DFT results

Calculations on hexagonal TlPuO<sub>2</sub>(CO<sub>3</sub>) (space group P6<sub>3</sub>/mmc, #194) with r2SCAN yield an electron mass (in the ab plane) of 7.8 m_e and an electron mass (along c) of 38 m_e.
With r2SCAN+U, we obtain for tetragonal CaMg<sub>6</sub>VO<sub>8</sub> (space group P4/mmm, #123) a largest spin moment within a sphere of 2.22 μB.
Calculations on tetragonal Ra<sub>2</sub>ScO<sub>3</sub>F (space group I4mm, #107) with r2SCAN yield an energy above hull of 0.0 meV/atom, a cohesive energy of 5.77 eV/atom, a density of 7.57 g/cm³ and a formation energy with spin-orbit coupling of -3.431 eV/atom.
Calculations on PbNpBO6 (space group C2) with r2SCAN yield an electron mass (at 2° from a) of 24 m_e.